## SeTeZr in P3m1, 2D slab, 3L
r²SCAN results
remark: doubtful
electron work function: 4.97 eV

## (100) AsCuSiZr surface in P4/nmm, 3.6 Å thick
GGA-PBEsol results
electron work function: 4.76 eV

## Co2GeSi in P21, (100) surface, 8.9 Å film
GGA-PBE results
electron work function: 4.50 eV

## (100) AuSe₂Tl surface in I4̄m2, 9.2 Å thick
r²SCAN results
electron work function: 4.72 eV

## Ni3Zn2Sn2 in C2/m, (001) surface, 14.1 Å film
DFT-LDA results
electron work function: 4.21 eV

## (112̄0) O3-CoLiO₂ surface, 7.0 Å thick
GGA-PBE results
electron work function: 4.26 eV
experiment: CoLiO2 (R-3m): work function = 4.36 eV (p-type)

## (112̄0) GePbSi₄ surface in P3m1, 4.1 Å thick
GGA-PBE results
electron work function: 4.55 eV

## (001) CN₂Ti₃ surface in I4/mmm, 19.1 Å thick
GGA-PBEsol results
electron work function: 3.05 eV

## (112̄0) NiPt surface in P6̄m2, 8.2 Å thick
GGA-PBE results
electron work function: 5.02 eV

## (001) GeSiTi surface in C2/c, 10.8 Å thick
GGA-PBEsol results
electron work function: 3.99 eV

## PtSSe, As on the S site in a sheet, 8.33% As doping
GGA-PBEsol results
remark: doubtful
electron work function: 5.67 eV

## (001) Si₂Zr surface in Fddd, 4.5 Å thick
GGA-PBE results
electron work function: 3.62 eV
experiment: Si2Zr (Cmcm): work function = 4.1 eV

## (112̄0) FeNiTe₂ surface in P3̄m1, 7.8 Å thick
optB86b-vdW results
remark: doubtful
electron work function: 4.44 eV

## (112̄0) Al₄CuPt surface in R3̄m, 4.1 Å thick
r²SCAN results
electron work function: 4.52 eV

## (010) Ge₂Si₄W₃ surface in Fmm2, 6.9 Å thick
GGA-PBE results
electron work function: 4.34 eV

## (010) B₂FeNi surface in Pmc2₁, 11.8 Å thick
r²SCAN results
remark: doubtful
electron work function: 5.16 eV

## (100) Pd₄S surface in P4̄2₁c, 7.7 Å thick
GGA-PBEsol results
electron work function: 4.92 eV

## WTe2, I substituting for Te in a sheet, under +2% of biaxial strain in its plane, 12.5% I
MS2 results
remark: doubtful
electron work function: 3.79 eV

## (100) FeB-type SiTi surface in Pnma, 12.9 Å thick
GGA-PBEsol results
electron work function: 2.98 eV

## (0001) hcp Ag surface, 14.4 Å thick
GGA-PBE results
electron work function: 4.42 eV
experiment: Ag (Fm-3m): work function = 4.7 eV (clean surface)

## HfTaC2 in P4/mmm, (110) surface, 9.0 Å film
GGA-PBEsol results
electron work function: 3.53 eV

## (112̄0) Al₂AuCoTl₂ surface in R3̄m, 8.4 Å thick
GGA-PBEsol results
electron work function: 4.14 eV

## MoTa, slab model of the (010) surface, t_film ≈ 14 Å, surface ∥ parent {110}_cubic, outermost Ta → Ti
GGA-PBEsol results
electron work function: 4.58 eV

## (101) Ga₄Ti₂Y surface in I4/mmm, 4.2 Å thick
optB88-vdW results
electron work function: 4.30 eV

## BiSbTe₃, Pb on the Bi site in a sheet, 1/4 substitution
PBE+D3(BJ) results
electron work function: 5.05 eV

## Rh, slab model of the (111) surface, slab thickness of about 11 Å
RPBE results
electron work function: 5.00 eV

## (010) CN₂Ta₃ surface in Amm2, 4.6 Å thick
GGA-PBE results
electron work function: 4.30 eV

## (112̄0) CHfNNb surface in R3m, 8.0 Å thick
GGA-PBEsol results
electron work function: 3.23 eV

## (110) NiSi surface in Pmmn, 11.0 Å thick
DFT-LDA results
electron work function: 4.89 eV
experiment: NiSi (Pnma): work function = 4.82 eV

## (101̄0) CNNb₂ surface in R3̄m, 5.4 Å thick
GGA-PBEsol results
electron work function: 4.26 eV

## (100) MoSi₄W surface in C2/m, 11.7 Å thick
GGA-PBEsol results
electron work function: 4.52 eV

## (0001) epsilon-Fe surface, 5.8 Å thick
GGA-PBE results
remark: doubtful
electron work function: 5.09 eV
experiment: Fe (Im-3m): work function = 4.81 eV